DFT results

Formula & System & Functional & Remark & Activation energy [eV] \\
\hline
otherwise clean Si(001)-2×1 & reaction PH2* → PH* + H* (decomposition of an adsorbed fragment; the group's H moves to a surface Si atom that is two bonds from its site, and its P atom bonds to a surface Si atom that is two bonds from its site) at the two atoms of one dimer (Si-PH2 and Si-H), 2.36 nm² cell & RPBE//r²SCAN+rVV10 & r2SCAN+rVV10 missed its lab check on barriers; a bare dimer is flat rather than buckled in some state; a spin crossing wasn't calculated & 1.26 \\